First-principles data

monoclinic SrCr₃O(PO₄)₃ (P2₁/m) by r²SCAN+U → onset of opposite-spin states below the top of the valence band 0.54 eV, energy separation between the spin-up and spin-down conduction band minima 0.00 eV
PdF2 (P21/c) by r²SCAN+rVV10 → valence band DOS mass 5.6 mₑ, valence-band effective DOS at 300 K 3.3e+20 cm⁻³, ΔE(VB1–VB2) 0.00 eV
tetragonal Yb₂Pd₂In (P4/mbm) by DFT (r2SCAN) → In quadrupolar coupling constant C_Q (absolute value) 172 MHz, highest NQR transition frequency for In 28.7 MHz
monoclinic CuNi₂(SeO₃)₂Cl₂ (C2/m) by r²SCAN+U+rVV10 → n-type DOS effective mass 13 mₑ, effective density of states in the conduction band at 300 K 1.2e+21 cm⁻³, energy separation to the next conduction band of the same spin 1.39 eV, m_h* 2.3 mₑ, valence band DOS mass 4.1 mₑ, valence-band effective DOS at 300 K 2.1e+20 cm⁻³